First-principles data

Compound; Space group; System; Functional; Result
Fe1 Hg1 Pt2(110) slab; P4/mmm; film thickness 6.1 Å; LDA; "electronic density of states near the Fermi level (within about 0.2 eV) 0.734 states/eV per atom; spin polarization around the Fermi energy -59.39 %; largest atomic spin magnetic moment 3.309 Bohr magnetons"
rock-salt NbC; Fm-3m; (001) surface, 9.0 Å film; PBEsol; electronic density of states near the Fermi level (within about 0.2 eV) 0.400 states/eV per atom